Within HSE06 ΔSCF on r²SCAN+rVV10 geometries, a surface O atom (bonded to 2 Hf, and to Si of the adsorbate; 1.2 Å below the adsorbate-free surface's top heavy atom) beside reacted Si2Cl6 (split into Cl4Si2 (on O) and 2 × Cl (on Hf)) on hydroxyl-terminated monoclinic HfO2 (-111) (terminal OH: 2.3 nm⁻², bridging OH: 2.3 nm⁻², H2O: 2.3 nm⁻²) (coverage 0.76 per nm²) (remark: its lab check passed, but had no case like this; other products may be lower) is found to have a BE(O 1s) relative to E_vac of the surface prior to adsorption (single-line experimental calibration) of 535.87 eV and an O 1s binding energy shift relative to the substrate peak of 1.14 eV. Within r²SCAN ΔSCF on r²SCAN+rVV10 geometries, a surface O atom (bonded to H and Si, and to Si of the adsorbate; donating an H bond to O; 0.1 Å above the adsorbate-free surface's top heavy atom) beside intact adsorbed SiCl2 on α-SiO2(0001) (quartz) with 9.7 geminal Si–OH groups per nm² (coverage 0.70 per nm²) (remark: its lab check passed, but had no case like this) is found to have a BE(O 1s) relative to E_vac of the surface prior to adsorption (single-line experimental calibration) of 539.17 eV, an O 1s binding energy shift relative to the substrate peak of 1.16 eV, an initial-state contribution to the O 1s core-level shift relative to the substrate peak of 1.31 eV and an O 1s XPS shift due to final-state effects, measured from the substrate's own peak of -0.15 eV. A surface O atom (bonded to H and Zn; accepting an H bond from N, accepting an H bond from O; 0.6 Å above the adsorbate-free surface's top heavy atom; one of 2 alike) beside intact adsorbed NH3 on ZnO(0001) (wurtzite, hydroxylated, 5.6 bridging OH/nm²) (coverage 0.92 per nm²) was studied in HSE06 ΔSCF on r²SCAN+rVV10 geometries (remark: the slab has an unscreened polarization field; the slab's own field lowers the top's lines by roughly 0.2 eV against the substrate's; a bond of the surface opens), where its BE(O 1s) relative to E_vac of the surface prior to adsorption (single-line experimental calibration) equals 533.79 eV and its O 1s binding energy shift relative to the substrate peak equals 0.68 eV. Within HSE06 ΔSCF on r²SCAN+rVV10 geometries, an O atom (in C5H7O2; bonded to C, and to Zr of the surface) of reacted acetylacetone (enol) (split into C5H7O2 (on Zr) and H (on O)) on hydroxylated monoclinic ZrO2 (001) facet with 7.5 μ-OH groups per nm² (coverage 0.93 per nm²) (remark: its lab check passed, but had no case like this; other products may be lower) is found to have a BE(O 1s) relative to E_vac of the surface prior to adsorption (single-line experimental calibration) of 536.22 eV and an O 1s binding energy shift relative to the substrate peak of 1.17 eV. Within r²SCAN ΔSCF on r²SCAN+rVV10 geometries, a surface O atom (bonded to 2 La, and to Ti of the adsorbate; 0.1 Å below the adsorbate-free surface's top heavy atom) beside the adsorbed product of the step O-Ti(NMe2)3* + H2O → O-Ti(NMe2)2(OH)* + HNMe2 (earlier: Ti(NMe2)4 binds at O-H and loses NMe2 as HNMe2) on hydroxylated hexagonal La2O3(0001) (10.0 OH/nm²) (coverage 0.83 per nm²) (remark: its lab check passed, but had no case like this; one of several forms of this termination; the surface is metastable, as it has a lower form; the product may have lower forms; a little less sure, as it converged slowly) is found to have a BE(O 1s) relative to E_vac of the surface prior to adsorption (single-line experimental calibration) of 533.11 eV.